First-principles data

cesium hexafluorostannate(IV) (Cs2SnF6) in No. 164 by HSEsol → E_form -2.89 eV/atom